Compound & Space group & Case & Method & Result \\
\hline
Ir2Ni & P-3m1 & +2% uniaxial strain along [11-20] & PBEsol & net spin moment 0.0 μB/atom \\
NbVW & Imma & - & vdW-DF2 & D(E) averaged from about 0.2 eV below to about 0.2 eV above E$_F$ 0.529 states/eV per atom \\
Hf$_2$IrPtCu$_2$Al$_2$ & P-4m2 & - & PET-MAD-S 1.6 (machine-learned potential) & lowest zone-center optical phonon frequency (negative if imaginary) 29.63 cm⁻¹ \\
LaAlPAs & Cm & - & PET-OMat-S (machine-learned potential) & bulk modulus B 56 GPa \\